DFT-r2SCAN gives Ni at the Σ3 (111)[1-10] symmetric tilt grain boundary in fcc Al (one solute atom per 0.83 nm²) (remark: not checked against measurements; may depend on the cell's size) a free-surface segregation energy from a substitutional site in bulk Al (negative if bound) (solute at its most stable site on either fracture surface) of 0.06 eV.